compound & space group & case & functional & remark & result \\
\hline
Ti(NH$_2$)Br$_2$(ad) → Ti(HBr)(NH)Br(ad) on TiN(100) (N/Ti-terminated) & - & - & harmonic transition-state theory on optB88-vdW//rev-vdW-DF2 & the same calculation in rev-vdW-DF2 missed its lab check on barriers; probably too high; only an estimate, as no saddle converged & base-10 logarithm of the forward reaction rate constant in s⁻¹ at 200 °C -14.8; base-10 logarithm of the forward reaction rate constant in s⁻¹ at 300 °C -9.6; base-10 logarithm of the forward reaction rate constant in s⁻¹ at 400 °C -6.0; log10(k$_{rev}$/s⁻¹) at 300 °C 9.3 \\
bare W(110) & - & tetrakis(ethylmethylamido)hafnium adsorbed on a full inhibitor layer of butanal (bound by butanal → C4H7O* + ½ H2; 4.0 per nm²), less one molecule per cell,, 1.48 nm² cell & transition-state theory on optB88-vdW//r2SCAN+rVV10 & not checked against measurements; with estimated vibrations & Arrhenius activation energy of molecular desorption at 250 °C 1.24 eV; log10 of the molecular desorption rate constant in s⁻¹ at 150 °C 5.7; log10 of the molecular desorption rate constant in s⁻¹ at 250 °C 8.5; log10 of the molecular desorption rate constant in s⁻¹ at 350 °C 10.4 \\
the gas-phase protolysis HfCl4 + N2H4 → Hf(NH2NH)Cl3 + HCl & - & - & CCSD(T)//ωB97X-D3(BJ) & the same calculation in ωB97M-V missed its lab check on activation energies; the saddle lies below the separated products; its basis overbinds saddles with such heavy atoms, so the barrier is probably too low & activation enthalpy ΔH‡ at 298 K for the singlet pathway from isolated reactants 8.9 kJ/mol \\
C & Fd-3m & interstitial H, net spin 1 μB at charge 0 and 0 μB at charge -1 & HISS & such values missed their lab check & ΔE$_{rel}$ at q = 0, initial geometry q = -1 0.12 eV; Huang–Rhys factor on the q = 0 potential energy surface, starting from the q = -1 structure 1.0; effective phonon frequency ħΩ for charge state 0 in the 0/-1 configuration coordinate diagram 119 meV; ΔE$_{rel}$ at q = -1, initial geometry q = 0 0.14 eV; Huang–Rhys factor on the q = -1 potential energy surface, starting from the q = 0 structure 1.1; effective phonon frequency ħΩ for charge state -1 in the 0/-1 configuration coordinate diagram 122 meV \\
perovskite modification of SrTiO$_3$ & - & (110)-oriented film fully strained on SrMoO$_3$, P1 symmetry, pseudocubic axes a ≤ b & r2SCAN+rVV10 & this method missed its lab check; the cell is polar, so this may be a frozen ferroelectric's response; its symmetry isn't settled; r2SCAN+rVV10 missed a lab check of how strain shifts anatase's soft mode; omits the quantum motion that keeps real SrTiO3 non-polar & soft-mode frequency ω$_s$ in the a direction 25 cm^-1; soft-mode frequency (E ∥ b) 77 cm^-1; soft-mode frequency along the c axis 55 cm^-1; soft-mode share of the a-axis lattice permittivity 0.11; fractional soft-mode contribution to ε$_{ion}$ along b 0.13; proportion of the ionic dielectric response along c arising from the soft phonon 0.11 \\
low-density a-InGaZnO$_4$ (ρ = 5.53 g/cm³) & - & nearest metal to an H on metal at an O vacancy holding one H (charge -1; with two electrons trapped on metals) & LAK ΔSCF on r2SCAN geometries & not checked against measurements; a learned potential made the glass; some sites may ionize in a larger cell; some sites aren't minima in HSE06; some sites include a lasting rearrangement of the glass; most sites are probably less stable than at charge +1 & 1-standard-deviation spread of the Ga 2p XPS chemical shift over the 14 sites at which that atom is gallium 0.36 eV \\
InMe3 adsorbed on bare bixbyite Y2O3(111) & - & not dissociated, surface concentration 0.52E14 cm-2 & r2SCAN+rVV10 & - & surface deformation energy 0.21 eV; distortion energy of the adsorbate, E$_{dist}$,ads 0.32 eV; interaction energy between the deformed adsorbate and the deformed surface -2.65 eV; non-local dispersion part of the adsorption energy -0.42 eV \\
AlN in non-crystalline form & - & one Ne atom, most stable site in a single supercell, center 2.34 Å from the nearest unperturbed host atom, shortest guest–host distance d(Ne–Al) = 2.41 Å & rev-vdW-DF2 on r2SCAN+rVV10 geometries & not checked against measurements; a learned potential made the glass & E(host + dissolved gas) − E(host) − E(free gas) 1.32 eV \\
solid LaF$_3$ & P-3c1 & etch reaction LaF3(s) + 3 CH4(g) → La(CH3)3(g) + 3 HF(g) & HSE06-D3(BJ)//r2SCAN+rVV10 & only r2SCAN+rVV10 has a lab check's verdict & overall reaction energy per removed atom 12.61 eV \\
otherwise H-terminated Si(001)-2×1 & - & band of the Ge-H stretch of GeH bonded to Ge and two Si (one mode per cell) at the reacting site after the step GeH4(g) → GeH3* + H* (at the two atoms of one dimer (bare Ge and bare Ge)), supercell cross-section 2.4 nm² & rev-vdW-DF2 & not checked against measurements; the product may have lower forms & IR intensity per cell with the field normal to the surface 20 km/mol \\
interstitial O in amorphous In-Ga oxide (In:Ga = 1:5) & - & at a site where it rests at charge 0 as a peroxide ion, with O bonded to Ga at 1.88 Å, In at 2.13 Å, and O bonded to Ga at 1.86 Å & HISS & a learned potential made the glass; not checked against measurements, and a related check on crystals missed; a single hole may be bound too weakly; one site in one model; includes a lasting rearrangement of the glass & effective correlation energy U -0.77 eV \\
bare, unpassivated (110) RuAl & - & O atom (bonded to O, and to Ru of the surface; one of 2 alike) of intact adsorbed O2, θ = 1.00 nm⁻² & r2SCAN+rVV10 & at best metastable, as a reacted form is lower & r(O-O) 1.38 Å; r(O_ads–Ru_surf) 1.93 Å; perpendicular height above the outermost heavy atom of the adsorbate-free substrate 1.9 Å \\
a stack of amorphous SiO2 between Mo(110) electrodes with 1.8 more O per nm² & - & - & DFT (r2SCAN) & one small model of the interface & number of electrons gained by the electrode per unit interface area from Bader analysis -4.57 per nm² \\
baddeleyite (zirconium(IV) oxide) & - & Cl–vacancy defect pair ($\mathrm{Cl_{O}}$–$\mathrm{Vac_{Zr}}$), ground-state structure at each charge state q & hybrid DFT (HSE06) & not checked against measurements & ΔE$_{form}$ at ε$_{vol}$ = -1.5% (hydrostatic), q = -3, E$_F$ at VBM 162 meV; ΔE$_{form}$ at ε$_{vol}$ = +1.5% (hydrostatic), q = -3, E$_F$ at VBM -155 meV; strain-induced shift in formation energy under -2% in-plane biaxial strain on (001), q = -3, E$_F$ = E$_{VBM}$ 529 meV; strain-induced shift in formation energy under +2% in-plane biaxial strain on (001), q = -3, E$_F$ = E$_{VBM}$ -473 meV; ΔE$_f$ (q = -3, E$_F$ = E$_{VBM}$) at -1% strain under uniaxial stress along [100] 127 meV; ΔE$_f$ (q = -3, E$_F$ = E$_{VBM}$) at +1% strain under uniaxial stress along [100] -138 meV \\
amorphous MoO$_3$ with an OH density of 4.1 nm⁻², as a model of native Mo oxide & - & reaction Hacac → acac* + H* (by O-H scission; Hacac = acetylacetone (enol)), 10 Pa gas pressure, 1.46 nm² cell & transition-state theory on r2SCAN+rVV10 & this method missed its lab check on sticking probabilities; a structure isn't fully relaxed; one patch of a glass that a learned potential made; the product can fall back, so it assumes a further step that takes 1 s; the product is barely a minimum; with estimated vibrations & log10(r$_{net}$ / s⁻¹) per site at 150 °C, competing reactions neglected -8.1; log10(r$_{net}$ / s⁻¹) per site at 250 °C, competing reactions neglected -9.3; log10(r$_{net}$ / s⁻¹) per site at 350 °C, competing reactions neglected -10.2; log10(r$_{net}$ / s⁻¹) per site at 450 °C, competing reactions neglected -10.7 \\
uncovered Cu(111) substrate & - & one impact of a neutral 25 eV Ar atom, incident along the normal, aimed at a point 0.1 Å from the middle of the widest gap between the top atoms, on a line that passes 1.36 Å from Cu at the top and 1.47 Å from Cu at the top, slab at 0 K & r2SCAN molecular dynamics & not checked against measurements; one trajectory, not a mean & kinetic energy of the scattered Ar 2.17 eV; Ar energy retention on reflection 8.7 %; angle of emergence of the backscattered Ar from the normal 3 degrees; angle through which the reflected Ar projectile is deflected from its original direction 177 degrees \\
fluorinated wurtzite ZnO(10-10), with 11.9 F per nm² & - & surface Zn atom (bonded to 3 F and O, and to Cl of the adsorbate; 1.4 Å below the adsorbate-free surface's top heavy atom; Zn-F 1.93 to 2.13 Å, Zn-O 2.05 Å, Zn-adsorbate Cl 2.30 Å) beside reacted HfCl4 (split into Cl3Hf (on F, O and Zn) and Cl (on Zn)), coverage 0.75 per nm² & HSE06 ΔSCF on r2SCAN+rVV10 geometries & its lab check passed, but had no case like this; the surface is metastable, as it has a lower form; other products may be lower & zinc 2p3/2 core-electron binding energy shift (ΔCEBE) from the same level in the substrate 1.10 eV \\
oxygen interstitial defect in a-In-Zn-O, In/Zn = 1/1 & - & at a site where it rests at charge 0 as a peroxide ion, with O bonded to Zn at 2.04 Å, In at 2.21 Å, Zn at 2.27 Å, and O bonded to Zn at 2.07 Å, In at 2.17 Å, Zn at 2.28 Å, Fermi level at the conduction band minimum, against ½O2 & HISS & a learned potential made the glass; not checked against measurements, and a related check on crystals missed; one site in one model & formation energy at charge 0 0.63 eV; formation energy at charge -2 -1.18 eV \\
amorphous In-Ga-Zn oxide (In:Ga:Zn = 4:2:3) & - & Zn atom (neighbours O at 1.88, 1.90 and 1.98 Å; H at 1.75 Å; nearest metal Ga at 2.98 Å; 1.75 Å from the defect) at an O vacancy holding one H (charge 0; as H on metal; the missing O was bonded to 2 In and 1 Zn; nearest metals In at 1.8 Å, Zn at 2.0 Å, In at 2.2 Å, In at 3.5 Å and Ga at 3.5 Å) & DFT (r2SCAN) & not checked against measurements; a learned potential made the glass; it may ionize in a larger cell; the isotropic part lacks core polarization; this form is never the stable one in HSE06 & A$_{iso}$(⁶⁷Zn) 20.1 MHz; ⁶⁷Zn HFC tensor principal value of least magnitude 12.2 MHz; intermediate-magnitude principal value of the ⁶⁷Zn hyperfine tensor 14.5 MHz; principal value of A(⁶⁷Zn) with the largest magnitude 33.6 MHz \\
the gas-phase reaction SnMe(OH)3 → Sn(OH)3 + Me & - & - & a collision-limit estimate on PBE0-D3(BJ) & not checked against measurements & log10 of the upper-bound first-order rate constant (s⁻¹) in the high-pressure limit at 200 °C -12.2; log10 of the upper-bound first-order rate constant (s⁻¹) in the high-pressure limit at 300 °C -6.9; log10 of the upper-bound first-order rate constant (s⁻¹) in the high-pressure limit at 400 °C -3.1 \\
H-covered (000-1) surface of GaN & - & reaction Al(CH3)3(g) + H* → Al(CH3)2* + CH4(g) (exchange with a surface group; the molecule's C atom bonds to the surface group's H atom, and the rest of the molecule stays on the surface) at a surface N atom, H on 3 of every 4 surface atoms, 1.05 nm² slab cell & transition-state theory on RPBE//r2SCAN+rVV10 & not checked against measurements & log10(rate/s⁻¹) per free site from the gas at 1 Torr, 700 °C -2.5; log10(rate/s⁻¹) per free site from the gas at 1 Torr, 900 °C -2.1; log10(rate/s⁻¹) per free site from the gas at 1 Torr, 1100 °C -1.8; log10 of the rate constant in s⁻¹ from the adsorbed state at 700 °C 7.1; log10 of the rate constant in s⁻¹ from the adsorbed state at 900 °C 8.2; log10 of the rate constant in s⁻¹ from the adsorbed state at 1100 °C 9.0 \\
gaseous TiCl3(NEt2) & - & name: trichloro(diethylamido)titanium & binary-encounter-Bethe (BEB) theory on Hartree-Fock orbitals with an ωB97M-V threshold & not checked against measurements; Hartree-Fock's electronic state may differ from DFT's & Maxwellian electron-impact ionization rate coefficient at T$_e$ = 2 eV 3.6e-16 m³/s; Maxwellian electron-impact ionization rate coefficient at T$_e$ = 3 eV 3.5e-15 m³/s; Maxwellian electron-impact ionization rate coefficient at T$_e$ = 5 eV 2.6e-14 m³/s; Maxwellian electron-impact ionization rate coefficient at T$_e$ = 10 eV 1.5e-13 m³/s \\
Sn–Os pair (neutral atoms, isolated) & - & lowest-energy electronic solution found, vs. two non-interacting atoms & scalar-relativistic PBE0 & not checked against measurements; lacks spin-orbit coupling, which matters here & E$_{int}$ at R = 1.1 Å 188.3 eV; E$_{int}$ at R = 1.2 Å 121.7 eV; E$_{int}$ at R = 1.3 Å 78.83 eV; E$_{int}$ at R = 1.4 Å 51.11 eV; E$_{int}$ at R = 1.5 Å 33.20 eV; E$_{int}$ at R = 1.6 Å 20.67 eV \\
gas-phase reaction ZnCl2 → ZnCl + Cl & - & - & a collision-limit estimate on PBE0-D3(BJ) with Lindemann falloff & not checked against measurements & log k upper limit (base 10, k in s⁻¹) at 300 °C and 100 Pa N$_2$ -26.9 \\
SiO2 on Si(001) under 1.5% biaxial tension & - & O atom (bonded to 2 Si at 1.62 Å with an angle of 148°; 5.5 Å into the amorphous SiO2 from the interface) in a stack & PBEsol ΔSCF on HSE06 geometries & atoms' shifts narrowly missed their lab check; one small model of the interface & O 1s XPS peak shift towards higher binding energy from the average position inside the amorphous SiO$_2$ 0.06 eV; initial-state (IS) term of the O 1s core-level shift (CLS) with the mean line inside the amorphous SiO$_2$ taken as zero 0.03 eV; core-hole screening contribution to the O 1s shift with respect to the average line in the interior of the amorphous SiO$_2$ 0.03 eV \\
adsorbate-free Ru (0001) facet & - & C atom (in C2H5; bonded to 2 H and C, and to 3 Ru of the surface) of the adsorbed product of the step ZnEt2 → ZnEt* + Et*, θ = 0.99 nm⁻² & r2SCAN on r2SCAN+rVV10 geometries & the product may have lower forms & Bader charge on C in the ground state -0.31 e; Bader charge on core-ionised C, counting the hole's positive charge -1.06 e; screening electrons gained by the adsorbate with the core hole (Bader count, which overstates charge transfer) 0.75 \\
wurtzite-type GaN with magnesium substituted on 8.33% and hafnium on 8.33% of the cation sites & - & film orientation (0001), 0% biaxial strain, Ga$_{40}$Mg$_4$Hf$_4$N$_{48}$ simulation cell, one quasi-random structure & DFT (PBEsol) & not checked against measurements & kt² 4.2 % \\
the gas-phase dissociative ionization e⁻ + Be(OH)2 → Be(OH) + OH⁺ + 2 e⁻ & - & - & B2GP-PLYP-D3(BJ)//ωB97X-D3(BJ) & not checked against measurements & thermochemical threshold at 0 K 18.77 eV \\
Be–Ne pair (neutral atoms, isolated) & - & lowest electronic state found, head-on collision, vs. center-of-mass energy & scalar-relativistic LDA & not checked against measurements & distance of closest approach r$_0$ at E = 1 eV 1.588 Å; distance of closest approach r$_0$ at E = 3 eV 1.223 Å; distance of closest approach r$_0$ at E = 10 eV 0.969 Å; distance of closest approach r$_0$ at E = 30 eV 0.770 Å; distance of closest approach r$_0$ at E = 100 eV 0.561 Å; distance of closest approach r$_0$ at E = 300 eV 0.3617 Å \\
CuAu-I ordered InGaAs$_2$ & - & Si–H defect pair ($\mathrm{Si_{Ga}}$–$\mathrm{H_{i}}$), In and Ga in alternate (001) planes (the real alloy is mostly random), charge 0, Cs symmetry, local vibrational mode: the 5th highest of 5, an asymmetric As-Si-As stretch & DFT (r2SCAN) & - & harmonic vibrational frequency 372 cm^-1; harmonic LVM frequency ω with ³⁰Si instead of ²⁸Si as the defect Si atom 362 cm^-1 \\
4H-SiC & P63mc & F on C's site, 4H polytype, charge +1, Cs symmetry, atom: the defect's F, with 2 Si as neighbours & DFT (r2SCAN) & - & maximum eigenvalue of the atom's 3×3 on-site Hessian block (all other atoms frozen) 10.4 eV/Å²; intermediate principal value of the onsite force-constant tensor Φ$_{ii}$ (all other atoms clamped) 7.81 eV/Å²; smallest eigenvalue of the on-site force-constant matrix with all other atoms held fixed 4.48 eV/Å² \\
amorphous oxide with a metal composition of In:Ga:Zn = 2:2:1 & - & O atom (bonded to 2 In, 1 Ga and 1 Zn; 3.01 Å from the defect) at interstitial H (charge -1; as H on metal; nearest metals In at 1.9 Å, In at 2.0 Å, Ga at 2.8 Å, Ga at 3.0 Å and In at 3.3 Å) & HSE06 on r2SCAN geometries & such values missed their lab check; a learned potential made the glass; usually not the lowest form at this charge & ¹⁷O quadrupolar coupling constant C_Q -1.86 MHz \\